amorphous InGaO_x (In/Ga = 2/1), Ga atom (with a share of the trapped electrons; neighbours O at 1.85, 1.87 and 1.92 Å; nearest metal In at 2.68 Å; 1.71 Å from the defect) at an O vacancy (charge 0; the missing O was bonded to 2 In and 2 Ga; nearest metals In at 1.7 Å, Ga at 1.7 Å, In at 2.1 Å, Ga at 2.9 Å and Ga at 3.6 Å) | LAK on r2SCAN geometries (remark: such values missed their lab check; a learned potential made the glass; includes a lasting rearrangement of the glass; the sign means little, as η is near 1) | ⁷¹Ga quadrupole coupling C_Q (eQV_zz/h) 14.3 MHz | ηQ 0.70
amorphous Ga-Zn oxide (Ga:Zn = 2:1), Ga atom (bonded to 5 O; 2.49 Å from the defect) at interstitial H (charge -1; as H on metal; nearest metals Ga at 1.5 Å, Zn at 2.4 Å, Ga at 2.5 Å, Ga at 2.9 Å and Ga at 3.3 Å) | HSE06 on r2SCAN geometries (remark: such values missed their lab check; a learned potential made the glass; usually not the lowest form at this charge) | ⁷¹Ga quadrupole coupling C_Q (eQV_zz/h) 22.4 MHz
amorphous In-Ga oxide (In:Ga = 1:5), Ga atom (bonded to 5 O; to 4 O without the defect; 2.87 Å from the defect) at interstitial H (charge +1; as a hydroxyl; nearest metals Ga at 2.3 Å, Ga at 2.5 Å, Ga at 2.6 Å, Ga at 2.7 Å and Ga at 2.9 Å) | LAK on r2SCAN geometries (remark: such values missed their lab check; a learned potential made the glass) | ⁷¹Ga quadrupole coupling C_Q (eQV_zz/h) -17.7 MHz
amorphous InGaZnO_x (In/Ga/Zn molar ratio 2/3/1), Ga atom (bonded to 4 O at 1.81 to 1.87 Å) (the 2nd highest in coupling of 3 such), no defects, quench #7 | r2SCAN meta-GGA (remark: such values missed their lab check; a learned potential made the glass) | ⁷¹Ga quadrupole coupling C_Q (eQV_zz/h) -5.9 MHz | ηQ 0.72
amorphous Ga2O3, Ga atom (bonded to 5 O at 1.87 to 2.02 Å), defect-free, quenched sample 5 | r2SCAN meta-GGA (remark: such values missed their lab check; a learned potential made the glass) | ⁷¹Ga quadrupole coupling C_Q (eQV_zz/h) 11.5 MHz | ηQ 0.59
amorphous InGaZnO_x (In/Ga/Zn molar ratio 3/2/1), Ga atom (bonded to 4 O and 1 H; to 6 O without the defect; 1.77 Å from the defect) at an O vacancy holding one H (charge -1; as H on metal; the missing O was bonded to 1 In, 2 Ga and 1 Zn; nearest metals Ga at 1.8 Å, In at 1.9 Å, Ga at 2.3 Å, Zn at 2.3 Å and Ga at 3.5 Å) | LAK on r2SCAN geometries (remark: such values missed their lab check; a learned potential made the glass; metals trap two of the electrons, and in HSE06 such forms are almost never as stable as charge +1; the sign means little, as η is near 1) | ⁷¹Ga quadrupole coupling C_Q (eQV_zz/h) -11.5 MHz
amorphous GaZnO_x (Ga/Zn = 5/1), Ga atom (bonded to 5 O; to 4 O without the defect; 2.71 Å from the defect) at interstitial H (charge -1; as a hydroxyl; nearest metals Ga at 2.3 Å, Ga at 2.6 Å, Ga at 2.7 Å, Zn at 3.0 Å and Ga at 3.2 Å) | HSE06 on r2SCAN geometries (remark: such values missed their lab check; a learned potential made the glass; metals trap two of the electrons; includes a lasting rearrangement of the glass) | ⁷¹Ga quadrupole coupling C_Q (eQV_zz/h) 12.1 MHz
amorphous In-Ga oxide (In:Ga = 1:2), Ga atom (bonded to 5 O; 2.55 Å from the defect) at an O vacancy holding two H (charge +2; as one H on metal and a hydroxyl; the missing O was bonded to 3 Ga; nearest metals Ga at 2.0 Å, Ga at 2.1 Å, Ga at 2.3 Å, Ga at 2.8 Å and Ga at 3.1 Å) | LAK on r2SCAN geometries (remark: such values missed their lab check; a learned potential made the glass) | ⁷¹Ga quadrupole coupling C_Q (eQV_zz/h) 8.8 MHz
amorphous GaZnO_x (Ga/Zn = 1/1), Ga atom (bonded to 4 O; 2.71 Å from the defect) at interstitial H (charge -1; as H on metal; nearest metals Ga at 1.6 Å, Zn at 1.7 Å, Zn at 2.7 Å, Ga at 2.7 Å and Ga at 3.2 Å) | LAK on r2SCAN geometries (remark: such values missed their lab check; a learned potential made the glass; usually not the lowest form at this charge; includes a lasting rearrangement of the glass) | ⁷¹Ga quadrupole coupling C_Q (eQV_zz/h) -16.6 MHz
amorphous InGaZnO_x (In/Ga/Zn molar ratio 1/4/1), Ga atom (bonded to 4 O; to 5 O without the defect; 2.23 Å from the defect) at interstitial H (charge -1; as a hydroxyl; nearest metals Ga at 2.2 Å, Ga at 2.7 Å, Ga at 2.7 Å, Ga at 2.8 Å and In at 3.0 Å) | HSE06 on r2SCAN geometries (remark: such values missed their lab check; a learned potential made the glass; metals trap two of the electrons, and in HSE06 such forms are almost never as stable as charge +1; includes a lasting rearrangement of the glass) | ⁷¹Ga quadrupole coupling C_Q (eQV_zz/h) 12.2 MHz